First-principles data

aqueous reaction in which the HO2⁻ anion oxidizes the germanium–silicon bond of the SiGe model cluster GeH(SiH3)F-SiH3, with 3 extra water molecules treated explicitly, 1 mol L⁻¹ etchant, oxidation via a multistep mechanism / ωB97M-V/C-PCM//B3LYP-D4 (remark: this method missed its lab check) / G(reactant complex) − G(separated reactants) at 25 °C: 11.0 kJ/mol / G_rel of the 1st intermediate (adduct, T = 25 °C, referenced to separated reactants): 10.0 kJ/mol / Gibbs energy of the second intermediate relative to the separated reactants (with the bond whole, 25 °C): -9.1 kJ/mol / Gibbs energy of the third transition state relative to the separated reactants (Ge-O forms, Ge-Si breaks, O-O breaks and H transfer, 25 °C): 10.0 kJ/mol / ΔG of the product complex vs. separated reactants (25 °C): -475.0 kJ/mol
Si–Cl bond cleavage by OH⁻ in aqueous solution in the Si(OSiH3)3-Cl cluster model of SiO2 with residual Cl, microsolvated by 3 additional H2O, c(etchant) = 1 mol/L, direct path without an adduct / PBE0-D3(BJ)/SMD//B3LYP-D4 (remark: this method missed its lab check) / G(reactant complex) − G(separated reactants) at 25 °C: 40.9 kJ/mol / Gibbs free energy of the transition state (Si–O formation, Si–Cl cleavage) relative to the separated reactants at 25 °C: 55.3 kJ/mol / ΔG of the product complex vs. separated reactants (25 °C): -97.8 kJ/mol
oxidation of the Si–H bond in the SiGe cluster model Si(GeH3)3–H by HO2⁻ in water, with 3 extra water molecules treated explicitly, 1 mol L⁻¹ etchant, oxidation via a multistep mechanism / ωB97M-V/C-PCM//B3LYP-D4 (remark: this method missed its lab check) / G(reactant complex) − G(separated reactants) at 25 °C: 31.5 kJ/mol / ΔG_TS1 relative to the sum of the isolated reactants (Si–O bond making, T = 25 °C): 27.7 kJ/mol / ΔG(INT) vs. separated reactants (adduct, 25 °C): 7.0 kJ/mol / ΔG of the product complex vs. separated reactants (25 °C): -409.8 kJ/mol
the aqueous cleavage of the Si-Cl bond of Si(OSiH3)2(OH)-Cl (a cluster model of SiO2 with leftover Cl) by F⁻, 3 further explicit waters, etchant at 1 mol/L, associative path / DLPNO-CCSD(T)/CBS//B3LYP-D4 plus ωB97M-V/SMD solvation (remark: this method missed its lab check) / G(reactant complex) − G(separated reactants) at 25 °C: 25.6 kJ/mol / ΔG_TS1 relative to the sum of the isolated reactants (Si–F bond making, T = 25 °C): 32.2 kJ/mol / ΔG(INT) vs. separated reactants (adduct, 25 °C): -10.3 kJ/mol / free energy of the second transition state (Si–Cl bond breaking) relative to the isolated reactants at 25 °C: -3.6 kJ/mol / ΔG of the product complex vs. separated reactants (25 °C): -51.1 kJ/mol